Calculations on rhombohedral Ta$_{5}$V$_{2}$C$_{7}$ (R-3m) with GAM yield a density of states within about 0.4 eV of the Fermi energy of 0.391 states/eV per atom.